Calculated properties

With GGA-PBEsol, we obtain for ZrTa5C6 (P2/m, no. 10) a smallest first-neighbour distance of tantalum of 2.207 angstrom and a largest Ta–ligand distance in the first coordination shell of 2.243 angstrom. Calculations on CaHfTa2O8 (P2) with GGA-PBE yield a smallest first-neighbour distance of tantalum of 1.895 angstrom and a largest Ta–ligand distance in the first coordination shell of 2.067 angstrom. Calculations on Ti3TaSi8 (Cm) with GGA-PBEsol yield a smallest first-neighbour distance of tantalum of 2.589 angstrom and a largest Ta–ligand distance in the first coordination shell of 2.872 angstrom. With GGA-PBE, we obtain for M'-YTaO4 (P2/c, no. 13) a smallest first-neighbour distance of tantalum of 1.886 angstrom and a largest Ta–ligand distance in the first coordination shell of 2.212 angstrom.